First-principles data

compound  space group  case  theory  remark  result
C2ClNO  P-1  at 0.5 GPa  N12-SX  -  calculated smallest direct gap 5.062 eV
Mg4Pd2GaAl  P-62m  -  MS-B86bl  doubtful: the k-mesh, or the interpolation on it, may be too coarse  DOS within ~0.4 eV of E_F 0.285 states/eV per atom